DFT results

Compound & Case & Method & Remark & ΔE$_{B}$(O 1s, initial state) with respect to the pristine-film O average [eV] & Defect-induced initial-state shift in the O 1s binding energy of the same atom [eV] \\
\hline
amorphous oxide of In and Zn in the atomic ratio 1:5 & O atom (bonded to 1 In and 3 Zn; to 1 In and 2 Zn without the defect; 3.02 Å from the defect) at interstitial H (charge -1; as a hydroxyl; nearest metals Zn at 2.5 Å, Zn at 2.6 Å, Zn at 2.6 Å, Zn at 2.7 Å and In at 2.7 Å) & r2SCAN & not checked against measurements; a learned potential made the glass; it may ionize in a larger cell; metals trap two of the electrons, and in HSE06 such forms are almost never as stable as charge +1; includes a lasting rearrangement of the glass; without the cell's charged background, about 0.2 eV higher per unit of positive charge; with the core hole its sign may differ & -0.30 & 0.11 \\
amorphous oxide of In and Zn in the atomic ratio 2:1 & O atom (bonded to 3 In and 1 Zn; 3.17 Å from the defect) at an O vacancy (charge +2; the missing O was bonded to 3 In and 1 Zn; nearest metals Zn at 2.0 Å, In at 2.4 Å, In at 2.5 Å, In at 2.6 Å and In at 3.3 Å) & r2SCAN & not checked against measurements; a learned potential made the glass; without the cell's charged background, about 0.2 eV higher per unit of positive charge; with the core hole its sign may differ & 0.46 & 0.49 \\
amorphous In-Ga-Zn-O (In:Ga:Zn = 5:1:6) & O atom (bonded to 1 In, 1 Ga and 2 Zn; 3.40 Å from the defect) at an O vacancy holding two H (charge +2; as one H on metal and a hydroxyl; the missing O was bonded to 4 Zn; nearest metals Zn at 1.9 Å, Zn at 1.9 Å, Zn at 2.0 Å, Zn at 2.0 Å and Ga at 3.6 Å) & r2SCAN & not checked against measurements; a learned potential made the glass; without the cell's charged background, about 0.2 eV higher per unit of positive charge; with the core hole its sign may differ & 1.00 & 0.11 \\
amorphous Ga-Zn oxide (Ga:Zn = 1:5) & O atom (bonded to 4 Zn; 2.78 Å from the defect) at interstitial H (charge +1; as a hydroxyl; nearest metals Zn at 2.3 Å, Zn at 2.5 Å, Zn at 2.5 Å, Zn at 2.6 Å and Zn at 2.7 Å) & r2SCAN & not checked against measurements; a learned potential made the glass; without the cell's charged background, about 0.2 eV higher per unit of positive charge; with the core hole its sign may differ & -0.26 & 0.17 \\